formula  symmetry  functional  result
SrMgIrGe2  I-4m2  r2SCAN  field gradient Vzz (Sr) -1.52 ×10²¹ V/m²; field gradient's asymmetry (Sr) 0.00; quadrupole coupling size (Sr) 11.2 MHz; highest NQR line (Sr) 1.86 MHz; field gradient Vzz (Mg) 0.53 ×10²¹ V/m²; field gradient's asymmetry (Mg) 0.00
KTlBr$_2$  P4/mmm, no. 123  r2SCAN+rVV10  field gradient Vzz (K) 0.024 ×10²¹ V/m²; field gradient's asymmetry (K) 0.00; quadrupole coupling size (K) 0.035 MHz; highest NQR line (K) 0.017 MHz; field gradient Vzz (Tl) -0.53 ×10²¹ V/m²; field gradient's asymmetry (Tl) 0.00
NiPd$_3$Se$_4$  P4$_2$/m, no. 84  r2SCAN  field gradient Vzz (Ni) -9.71 ×10²¹ V/m²; field gradient's asymmetry (Ni) 0.20; quadrupole coupling size (Ni) 38.0 MHz; highest NQR line (Ni) 19.1 MHz; field gradient Vzz (Se) -9.69 ×10²¹ V/m²; field gradient's asymmetry (Se) 0.49
C$_{14}$H$_{15}$NO$_2$S$_2$  P2$_1$, no. 4  r2SCAN+rVV10  field gradient Vzz (N) 7.68 ×10²¹ V/m²; field gradient's asymmetry (N) 0.69; quadrupole coupling size (N) 3.79 MHz; highest NQR line (N) 3.50 MHz
Ba$_2$Rh$_3$InSn$_4$  P$\bar{4}$m2, no. 115  r2SCAN  field gradient Vzz (Ba) 4.32 ×10²¹ V/m²; field gradient's asymmetry (Ba) 0.76; quadrupole coupling size (Ba) 24.6 MHz; highest NQR line (Ba) 13.4 MHz; field gradient Vzz (In) -6.08 ×10²¹ V/m²; field gradient's asymmetry (In) 0.00
Prussian blue analogue CdPd(CN)$_6$  -  r2SCAN  field gradient Vzz (Cd) 0.00 ×10²¹ V/m²; field gradient Vzz (Pd) 0.00 ×10²¹ V/m²; field gradient Vzz (C) -4.13 ×10²¹ V/m²; field gradient's asymmetry (C) 0.00; field gradient Vzz (N) -6.17 ×10²¹ V/m²; field gradient's asymmetry (N) 0.00
hexagonal NbSi$_2$  -  r2SCAN  field gradient Vzz (Nb) 2.58 ×10²¹ V/m²; field gradient's asymmetry (Nb) 0.92; quadrupole coupling size (Nb) 20.0 MHz; highest NQR line (Nb) 3.08 MHz; field gradient Vzz (Si) -2.59 ×10²¹ V/m²; field gradient's asymmetry (Si) 0.53
Mo$_6$PCl$_{17}$  Imm2, no. 44  r2SCAN+U+rVV10  field gradient Vzz (P) 2.88 ×10²¹ V/m²; field gradient's asymmetry (P) 0.45
MnSbO$_4$  Pbcn, no. 60  r2SCAN+U  field gradient Vzz (Mn) 3.85 ×10²¹ V/m²; field gradient's asymmetry (Mn) 0.56; quadrupole coupling size (Mn) 30.7 MHz; highest NQR line (Mn) 8.74 MHz; field gradient Vzz (Sb) -9.49 ×10²¹ V/m²; field gradient's asymmetry (Sb) 0.10
V$_2$Pd$_3$Au$_2$  P$\bar{1}$, no. 2  r2SCAN  field gradient Vzz (V) 1.99 ×10²¹ V/m²; field gradient's asymmetry (V) 0.79; quadrupole coupling size (V) 2.50 MHz; highest NQR line (V) 0.500 MHz
SrLaCuSbO$_6$  Pc, no. 7  r2SCAN+U  field gradient Vzz (Sb) -7.96 ×10²¹ V/m²; field gradient's asymmetry (Sb) 0.20; quadrupole coupling size (Sb) 104 MHz; highest NQR line (Sb) 31.1 MHz
Li14P2O3N6  P-3  r2SCAN  field gradient Vzz (P) 8.93 ×10²¹ V/m²; field gradient's asymmetry (P) 0.00; field gradient Vzz (N) 3.16 ×10²¹ V/m²; field gradient's asymmetry (N) 0.25; quadrupole coupling size (N) 1.56 MHz; highest NQR line (N) 1.27 MHz
Ti4ZnPN2  P-6m2  r2SCAN  field gradient Vzz (Zn) -9.53 ×10²¹ V/m²; field gradient's asymmetry (Zn) 0.00; quadrupole coupling size (Zn) 28.1 MHz; highest NQR line (Zn) 8.43 MHz; field gradient Vzz (P) -2.82 ×10²¹ V/m²; field gradient's asymmetry (P) 0.00
Sr$_2$Zn$_4$In$_3$Al  P$\bar{4}$m2, no. 115  r2SCAN  field gradient Vzz (Sr) 2.22 ×10²¹ V/m²; field gradient's asymmetry (Sr) 0.14; quadrupole coupling size (Sr) 16.4 MHz; highest NQR line (Sr) 2.73 MHz; field gradient Vzz (Al) -1.59 ×10²¹ V/m²; field gradient's asymmetry (Al) 0.00
Cu$_3$Al  I4/mmm, no. 139  r2SCAN  field gradient Vzz (Al) 0.04 ×10²¹ V/m²; field gradient's asymmetry (Al) 0.00; quadrupole coupling size (Al) 0.155 MHz; highest NQR line (Al) 0.047 MHz
DyMnCu4P3  Pnma  r2SCAN  field gradient Vzz (Mn) -1.71 ×10²¹ V/m²; field gradient's asymmetry (Mn) 0.04; quadrupole coupling size (Mn) 13.6 MHz; highest NQR line (Mn) 4.08 MHz
SrPt$_4$Ga$_6$  P$\bar{6}$m2, no. 187  r2SCAN  field gradient Vzz (Sr) -4.07 ×10²¹ V/m²; field gradient's asymmetry (Sr) 0.00; quadrupole coupling size (Sr) 30.0 MHz; highest NQR line (Sr) 5.00 MHz
Y2ScAlC  P4/mmm  r2SCAN  field gradient Vzz (Al) -0.64 ×10²¹ V/m²; field gradient's asymmetry (Al) 0.00; quadrupole coupling size (Al) 2.26 MHz; highest NQR line (Al) 0.678 MHz; field gradient Vzz (C) -0.26 ×10²¹ V/m²; field gradient's asymmetry (C) 0.00
Tl4SiS4  Cc  r2SCAN+rVV10  field gradient Vzz (Si) -0.29 ×10²¹ V/m²; field gradient's asymmetry (Si) 0.96
AgZn$_2$InTe$_4$  I$\bar{4}$2m, no. 121  r2SCAN+rVV10  field gradient Vzz (Ag) -0.84 ×10²¹ V/m²; field gradient's asymmetry (Ag) 0.00; field gradient Vzz (Zn) 0.92 ×10²¹ V/m²; field gradient's asymmetry (Zn) 0.00; quadrupole coupling size (Zn) 2.73 MHz; highest NQR line (Zn) 0.818 MHz
SrCaZnP2  Cmc21  r2SCAN  field gradient Vzz (Sr) 3.71 ×10²¹ V/m²; field gradient's asymmetry (Sr) 0.84; quadrupole coupling size (Sr) 27.4 MHz; highest NQR line (Sr) 4.29 MHz; field gradient Vzz (Ca) 2.90 ×10²¹ V/m²; field gradient's asymmetry (Ca) 0.00
KLi3Ca4Cl12  Im-3  r2SCAN+rVV10  field gradient Vzz (K) 0.00 ×10²¹ V/m²; field gradient Vzz (Li) 0.21 ×10²¹ V/m²; field gradient's asymmetry (Li) 0.11; quadrupole coupling size (Li) 0.201 MHz; highest NQR line (Li) 0.101 MHz; field gradient Vzz (Ca) 0.33 ×10²¹ V/m²
YCm$_5$N$_6$  C2/m, no. 12  r2SCAN  field gradient Vzz (Y) 0.16 ×10²¹ V/m²; field gradient's asymmetry (Y) 0.82
AcVO3  Imma  r2SCAN+U  field gradient Vzz (Ac) 13.2 ×10²¹ V/m²; field gradient's asymmetry (Ac) 0.57; field gradient Vzz (V) 6.46 ×10²¹ V/m²; field gradient's asymmetry (V) 0.79; quadrupole coupling size (V) 8.13 MHz; highest NQR line (V) 1.62 MHz